At the ωB97M(2)//PBE0-D3(BJ) level, gaseous Fe(thd)3 (thd: 2,2,6,6-tetramethyl-3,5-heptanedionato) (remark: a ground state's spin is unsure) shows an energy of the doublet relative to the sextet of -26.0 kJ/mol and an energy of the quartet relative to the sextet of 41.0 kJ/mol.